First-principles data

- monoclinic ZrO2, lanthanum substitutional on zirconium complexed with a nitrogen substitutional on oxygen, charge -1, spin 1/2, on the O site with 4 Zr at a mean 2.21 Å, about C1 symmetry, nucleus: Zr with 6 O at 2.05 to 2.36 Å and 1 N at 2.19 Å, 2.19 Å from the atom with the most spin: PBEsol on HSE06 geometries (remark: this charge is never the stable one; the isotropic part lacks core polarization) axial hyperfine parameter b of ⁹¹Zr (defined by A∥ = a + 2b) -0.95 MHz